Calculated properties

HSE06 on r2SCAN geometries run on one extra W atom in amorphous SiC:H containing 42% H, charge +3, Fermi level at the gap centre, ⟨lowest-energy site⟩ averaged over the simulation cells (remark: not checked against measurements; the glass is a bond-switching model; charge or spin leaves the guest in some cells) finished: solution energy (against a free W atom) = 0.58 eV
RPBE on r2SCAN geometries run on V₂AlC (P6₃/mmc, hexagonal), point defect Rh_C (remark: not checked against measurements) finished: solution energy (against bulk Rh and diamond) = 4.87 eV
r2SCAN on r2SCAN+rVV10 geometries run on GeO₂ in the amorphous state, one triplet O2 molecule, energetically preferred site in one glass model, centered 3.07 Å from the nearest atom of the unperturbed network, closest approach O–O at 2.93 Å (remark: not checked against measurements; a learned potential made the glass; the search can miss sites where the gas takes an electron or reacts) finished: solution energy (from the free gas, negative if bound) = -0.08 eV
r2SCAN meta-GGA run on one Ni atom inserted into an a-C:H network containing 36% hydrogen, charge state 0, ground-state site in each structural model, averaged over models (remark: not checked against measurements; the glass is a bond-switching model) finished: solution energy (against bulk Ni) = 0.99 eV, solution energy (against a free Ni atom) = -3.60 eV
r2SCAN+rVV10 on rescaled r2SCAN geometries run on Au (Fm-3m, cubic), point defect Clᵢ, most stable configuration, Cl chemical potential from HCl (reactant) and H₂ (product) (remark: not checked against measurements; the small cell strains the interstitial, raising its energy) finished: solution energy (without zero-point energy) = 3.95 eV, solution energy (with zero-point energy from r2SCAN) = 3.95 eV
r2SCAN meta-GGA run on Mo₂C (Pbcn, orthorhombic), point defect Siᵢ (remark: not checked against measurements) finished: solution energy (against bulk Si) = 3.59 eV
optB86b-vdW on r2SCAN geometries run on NbN (P-6m2, hexagonal), point defect Sn_Nb (remark: not checked against measurements) finished: solution energy (against bulk Sn and bulk Nb) = 5.06 eV
r2SCAN meta-GGA run on ZrC (Fm-3m), F trapped at a vacancy of C, F next to 6 Zr, including the vacancy's formation, F taken from F2 gas, removed C referred to the pure element (remark: not checked against measurements) finished: solution energy (without zero-point energy) = -4.02 eV, solution energy (with zero-point energy) = -4.01 eV
r2SCAN meta-GGA run on HfN (Fm-3m, cubic), point defect Geᵢ (remark: not checked against measurements; it pushes an atom of N off its site) finished: solution energy (against bulk Ge) = 8.58 eV
PBEsol on r2SCAN geometries run on Ta₄N₅ (I4/m, tetragonal), point defect Rh_N, most favorable crystallographically distinct site, rich conditions limited only by the pure elements or spontaneous vacancies, no other intermetallics or compounds included (remark: not checked against measurements) finished: solution energy (Ta-rich, Rh from bulk Rh) = 1.13 eV, solution energy (N-rich, Rh from bulk Rh) = 3.40 eV
optB86b-vdW on r2SCAN geometries run on RhAl (Pm-3m), Sc on Al's site (remark: not checked against measurements) finished: solution energy (against bulk Sc and bulk Al) = -0.03 eV
r2SCAN meta-GGA run on OsAl (Pm-3m, cubic), point defect Mn_Al (remark: not checked against measurements) finished: solution energy (against bulk Mn and bulk Al) = 0.44 eV
optB86b-vdW on r2SCAN geometries run on AuAl₂ (Fm-3m, cubic), point defect Pd_Al, element-rich limits at μ_i = μ_i(pure element) or where a vacancy formation energy reaches zero, other compounds neglected (remark: not checked against measurements) finished: solution energy (Au-rich, Pd from bulk Pd) = -0.23 eV, solution energy (Al-rich, Pd from bulk Pd) = 0.44 eV
r2SCAN meta-GGA run on TaSi₂ (P6₂22, hexagonal), point defect Zr_Ta, element-rich limits at μ_i = μ_i(pure element) or where a vacancy formation energy reaches zero, other compounds neglected (remark: not checked against measurements) finished: solution energy (Ta-rich, Zr from bulk Zr) = -0.08 eV, solution energy (Si-rich, Zr from bulk Zr) = -1.46 eV
r2SCAN meta-GGA run on H-free amorphous silicon oxycarbide (9% C) with one extra Co atom, charge +2, Fermi level at the gap centre, ⟨lowest-energy site⟩ averaged over the simulation cells (remark: not checked against measurements; the glass is a bond-switching model) finished: solution energy (against bulk Co) = 3.91 eV, solution energy (against a free Co atom) = -0.72 eV
r2SCAN meta-GGA run on Nb₄N₃ (I4/mmm, tetragonal), point defect In_N, most favorable crystallographically distinct site, rich conditions limited only by the pure elements or spontaneous vacancies, no other intermetallics or compounds included (remark: not checked against measurements) finished: solution energy (Nb-rich, In from bulk In) = 7.47 eV, solution energy (N-rich, In from bulk In) = 9.64 eV